{"compound": "C10H4Br2N4S4", "space_group": "#14", "method": "TM", "remark": "doubtful: it includes the strain energy of another functional's geometry", "heat of formation [eV/atom]": 0.2}
{"compound": "MoTaS4", "space_group": "#187", "method": "r2SCAN+D3(BJ)", "heat of formation [eV/atom]": -1.1}
{"compound": "MoV5Si2", "space_group": "#115", "method": "DFT-LDA", "remark": "doubtful: it includes the strain energy of another functional's geometry", "heat of formation [eV/atom]": -0.5}
{"compound": "HgBe2SeTe2", "space_group": "C222", "method": "DFT (PBEsol)", "heat of formation [eV/atom]": -0.1}